We ran r2SCAN+rVV10 on Bi2AsS2 (C2/m, #12) (at 600 K) and found that its median heat-carrier speed in the most thermally conductive direction is 1.3 km/s and its τ_median of heat carriers along the axis of largest κ is 5.6 ps.